DFT results

Within r2SCAN meta-GGA, 4H-silicon carbide (remark: doubtful: it includes the strain energy of another functional's geometry) is found to have a total energy with respect to the P3m1 structure of -0.79 meV/atom. Zr3Si3N8 (space group R3, #146) (under biaxial strain of -1.2% in the (0001) plane) was studied in r2SCAN meta-GGA, where its strain-induced change in total energy equals 3.767 meV/atom and its ⟨σ∥⟩ (tension positive) equals -4.059 GPa.